compound, case, method, remark, reaction barrier referenced to the separately adsorbed reactants [eV]
surface step Rh(hfac)* + H* → Rh* + Hhfac* on Rh(100), "Hhfac: hexafluoroacetylacetone (enol), hfac: hexafluoroacetylacetonate", r2SCAN+rVV10//rev-vdW-DF2, the same calculation in rev-vdW-DF2 missed its lab check; a bond is so stretched that an adsorbate may be little more than its pieces, 1.31
reaction Mo(CH2CHCH2)Cp(CO)2* + O* → Mo(CH2CHCH2)(CO)2* + cyclo[CH(O)CHCHCHCH]* on Mo(110) precovered with 4.6 O per nm², surface cell area 1.75 nm², optB88-vdW//rev-vdW-DF2, "the same calculation in rev-vdW-DF2 missed its lab check on clean surfaces' barriers; the barrier may be too low, as DFT didn't follow the whole path; DFT didn't follow the whole path", 3.60